At the DFT (r2SCAN) level, Mo on the Co site at the CSL interface between Si-terminated CoSi<sub>2</sub>(111) and N-terminated TaN(0001) in the WC structure (one impurity atom per 0.86 nm², near-coincidence match of 7:12 surface cells, in-plane rotation 10.9°, misfit accommodated by straining TaN -2.2% and -2.2%) (remark: not checked against measurements; an idealized interface, with no sites tried inside the TaN; a lower structure may exist; the clean interface may be only metastable) shows a segregation energy from its most stable form, off the lattice sites beside an empty Co site, in bulk CoSi2 (negative if bound) (most stable site) of -2.20 eV.